Computed values

SrI2·6H2O(0001) surface (P321); r2SCAN+rVV10; surface energy γ: 0.29 J/m²